First-principles data

| Formula | System | Method | Pore widening, taken as the average in-plane shift of the nearest atoms away from the guest [Å] | Largest shift in position of a sheet atom [Å] | Total spin magnetic moment [μ_B] |
|---|---|---|---|---|---|
| single O$_{2}$ molecule on a suspended graphene membrane with a nanopore left by one missing six-membered ring and 6 oxygen atoms replacing the rim carbons | in its well within the opening | r²SCAN+rVV10 | 0.00 | 0.02 | 2 |
| one O2 molecule on free-standing pristine hexagonal bilayer SiO2 | in its well within the opening | r²SCAN+rVV10 | 0.01 | 0.02 | 2 |